Calculated properties

The Ag_i defect in PbZn5BeIn8Se20 (I-4, No. 82) was studied in r2SCAN+rVV10 (remark: may include the filling of a band), where its binding energy of a single interstitial Ag atom equals 0.05 eV.

The Ag_i defect in SnSeS (F-43m, No. 216) was studied in r2SCAN+rVV10 (remark: may include the filling of a band), where its binding energy of a single interstitial Ag atom equals 0.19 eV.

Within r²SCAN, the Ag_i defect in TlHfF7 (P21, No. 4) (remark: may include the filling of a band) is found to have a binding energy of a single interstitial Ag atom of -0.62 eV.